{"compound": "Sc8C3O", "space_group": "R-3m", "system": "neutral O vacancy, 48-atom cell, from the pure elements", "method": "DFT-PBEsol", "formation energy [eV]": 6.79}
{"compound": "TiTaMo2", "space_group": "P4mm", "system": "neutral Mo-on-Ti antisite, 32-atom cell, from the pure elements", "method": "r2SCAN+D3(BJ)", "remark": "doubtful: it includes the strain energy of another functional's geometry", "formation energy [eV]": -0.37}
{"compound": "CoNi2", "system": "thin film exposing the (001) face, thickness ~10 Å, Pt replacing the outermost Ni atoms", "method": "hybrid DFT (HSE06)", "net magnetic moment [μB/atom]": 1.18}
{"compound": "hexagonal delafossite CuO2Sc", "system": "substitutional vanadium on the Cu site, 12.5% V-doped", "method": "hybrid DFT (HSE06)", "theoretical gap between filled and empty levels [eV]": 0.929, "net spin moment of the cell [μB]": 2, "largest spin moment on one atom [μB]": 1.551}
{"compound": "monoclinic CdHg2Te3(010) surface", "space_group": "Cc", "system": "6.9 Å thick film", "method": "HISS", "electron affinity [eV]": 3.72}
{"compound": "orthorhombic CoFe2Ni(110) surface", "space_group": "Pmmm", "system": "4.0 Å thick film", "method": "MACE-MPA-0 (machine-learned potential)", "surface energy [J/m2]": 1.97}
{"compound": "tetragonal Cr4NiV5", "space_group": "P4/mmm", "method": "DFT-PBEsol", "volume [Å³/atom]": 11.9}
{"compound": "trigonal CaLa2Te3", "space_group": "P-3m1", "method": "PET-OMAD-S (machine-learned potential)", "volume [Å³/atom]": 32.3}